First-principles data

Within mBJ, Se substituting for P (next to 1 Al and 3 In) in InAl2P2As (P3m1) (1 in 8) (remark: doubtful) is found to have a cell spin magnetic moment of 0.333 Bohr magnetons and a maximum spin magnetic moment on a single atom of 0.010 Bohr magnetons.

Mg_Li (12-fold site) in Li4CaN2 (I4_1/amd) (with 12.5% magnesium) was studied in LDA (remark: doubtful), where its cell spin magnetic moment equals 0.000 Bohr magnetons and its maximum spin magnetic moment on a single atom equals 0.000 Bohr magnetons.

Within PBE+D3, Cd substituting for Ga (site 4 of 4) in Ga4Se3S (P3m1) (1 in 16) (remark: doubtful) is found to have a cell spin magnetic moment of 0.199 Bohr magnetons and a maximum spin magnetic moment on a single atom of 0.039 Bohr magnetons.

Within PBEsol, neutral N_i in ordered Sc0.5In0.5N (P3m1) (supercell size: 36 atoms) is found to have a cell spin magnetic moment of 1 Bohr magnetons and a maximum spin magnetic moment on a single atom of 0.241 Bohr magnetons.

Neutral v_As (site 2 of 3) in In4GaP2As3 (Cm) (supercell size: 30 atoms) was studied in PBE (remark: doubtful), where its cell spin magnetic moment equals 0.000 Bohr magnetons and its maximum spin magnetic moment on a single atom equals 0.000 Bohr magnetons.

C substituting for N (next to 4 Al) in GaAl2N3 (P3m1) (1 in 12) was studied in PBEsol (remark: doubtful: the moment doesn't fit the electron count, so bands are partly filled on this k-mesh), where its cell spin magnetic moment equals 0.765 Bohr magnetons and its maximum spin magnetic moment on a single atom equals 0.264 Bohr magnetons.

Neutral v_O (next to 1 W) in ordered W0.5Mo0.5O3 (P4cc) (supercell size: 32 atoms) was studied in PBE (remark: doubtful: the moment doesn't fit the electron count, so bands are partly filled on this k-mesh), where its cell spin magnetic moment equals 1.003 Bohr magnetons and its maximum spin magnetic moment on a single atom equals 0.094 Bohr magnetons.

Within PBEsol+D3(BJ), La_Ba in BaH2 (Pnma) (site fraction 1/8) (remark: doubtful) is found to have a cell spin magnetic moment of 0.340 Bohr magnetons and a maximum spin magnetic moment on a single atom of 0.025 Bohr magnetons.